crystal; case; theory; remark; result
the reaction Ti(N(CH3)2)2Cl* → Ti(N(CH3)2)2* + Cl* on Si-terminated C49-TiSi2(021) (axes a < c < b); -; rev-vdW-DF2; this method puts whole depositions too far uphill; ΔEr (each adsorbed species calculated separately) -0.03 eV
methylated amorphous SiO2 (a model of SiOCH), with 2.8 Si-CH3 and 1.4 OH per nm²; reaction O-H* + SiMe3(NHSiMe3) → O-SiMe3* + SiMe3(NH2) (SiMe3(NHSiMe3) = hexamethyldisilazane), 1.45 nm² cell, gas at 10 Pa; transition-state theory on ωB97M-V//r2SCAN+rVV10; "r2SCAN+rVV10 missed its lab check on sticking probabilities; one patch of a glass that a learned potential made; the slab may have a lower form"; "Arrhenius activation energy of the reaction from the adsorbed state at 250 °C 0.81 eV; log10[k(250 °C)/s⁻¹] for the adsorbed precursor state reacting 3.7; log10 of the backward rate constant (s⁻¹) at 250 °C -0.4; log10 of the reactive sticking coefficient at 250 °C -6.4"